With HSE06, we obtain for Sr4Cd2BiSb3 (Cm) a ΔH$_f$ of -0.94 eV per atom. Calculations on Hf2Pt2Se5Te3 (Pm) with HSEsol (remark: doubtful: the average over energy may be far from the value at the Fermi level itself, and can even change the other way) yield an electronic density of states near the Fermi level (within about 0.4 eV) of 0.108 states/eV per atom. Calculations on Ca4GeTe5 (I4/mmm) with PET-OMat-S (machine-learned potential) yield a V/N of 31.8 A^3/atom. Calculations on Ta5VCo10 (Immm) with PBEsol yield a net magnetization of 0.08 μB per atom. Calculations on a nanosheet of TaGeTe$_4$ (No. 36) (thickness of 2 layers) with r2SCAN+D3(BJ) yield an average distance from each atom to its closest neighbor of 2.755 Å, an out-of-plane distance between the outermost atoms of 15.35 Å and an average spacing between neighboring layers of 8.129 Å. With HSEsol, we obtain for the (100) face of GeSc$_2$Te$_4$ (No. 119) (t$_{film}$ = 11.6 Å) a theoretical bandgap of 1.18 eV. Calculations on a neutral Sr monovacancy (site 1 of 2) in Fe$_2$ZrSr$_3$O$_9$ (No. 164) (45-site supercell) with PBEsol yield an electronic density of states near the Fermi level (within about 0.4 eV) of 0.291 states/eV per atom, a spin polarization around the Fermi energy of -40.56 %, a total spin moment per cell of 15.21 Bohr magnetons and a maximum local spin moment of 1.961 Bohr magnetons. With r2SCAN, we obtain for the (110) face of In$_5$S$_7$ (No. 12) (t$_{film}$ = 7.2 Å) a surface energy γ of 0.45 J/m2. Calculations on La3IrIn3Sn2 (P-62m) with vdW-DF (remark: doubtful: it includes the strain energy of another functional's geometry) yield a ΔH$_f$ of -0.61 eV per atom. With r2SCAN+rVV10, we obtain for Zn substituting for Fe in FeIr4 (C2/m) (1 in 6) an electronic density of states near the Fermi level (within about 0.4 eV) of 0.758 states/eV per atom, a spin polarization around the Fermi energy of 1.13 %, a total spin moment per cell of 3.421 Bohr magnetons and a maximum local spin moment of 3.230 Bohr magnetons. With SG4, we obtain for MoWCr$_2$C$_4$ (No. 25) an electronic density of states near the Fermi level (within about 0.4 eV) of 0.297 states/eV per atom. Calculations on Sc-site Pt (site 1 of 2) in Sc$_2$S$_3$ (No. 70) (substitution level 1/16) with TASK yield a total spin moment per cell of 1 Bohr magnetons and a maximum local spin moment of 0.450 Bohr magnetons.